First-principles data

crystal	case	method	remark	result
SiO2 on Si(001) under 1.5% biaxial tension	interstitial H (charge +1; 0.4 Å into the amorphous SiO2 from the interface; nearest its centre are H at 0.0 Å, Si at 1.5 Å and O at 2.4 Å) in a stack	PBEsol on HSE06 geometries	atoms' shifts narrowly missed their lab check; one small model of the interface; includes a wider rearrangement of the stack	initial-state O 1s binding-energy shift caused by the defect (one atom 3.6 Å from the defect's centre) 0.25 eV
amorphous Al$_{2}$O$_{3}$/amorphous InGaZnO$_{4}$ heterostructure	O vacancy (charge +2; 5.1 Å into the amorphous Al2O3 from the interface; nearest its centre are O at 2.2 Å, Al at 2.2 Å and Al at 2.2 Å) in a stack	PBEsol on HSE06 geometries	atoms' shifts narrowly missed their lab check; one small model of the interface; includes a wider rearrangement of the stack	initial-state O 1s binding-energy shift caused by the defect (one atom 2.2 Å from the defect's centre) 1.14 eV; initial-state Al 2p binding-energy shift caused by the defect (one atom 2.2 Å from the defect's centre, the lower in value of 2 sorts there) 0.50 eV; initial-state Al 2p binding-energy shift caused by the defect (one atom 2.2 Å from the defect's centre, the higher in value of 2 sorts there) 0.93 eV; initial-state Al 2p binding-energy shift caused by the defect (mean over 2 atoms 2.3 Å from the defect's centre) 0.52 eV; initial-state O 1s binding-energy shift caused by the defect (one atom 2.4 Å from the defect's centre) 0.46 eV; initial-state O 1s binding-energy shift caused by the defect (one atom 2.5 Å from the defect's centre) 1.04 eV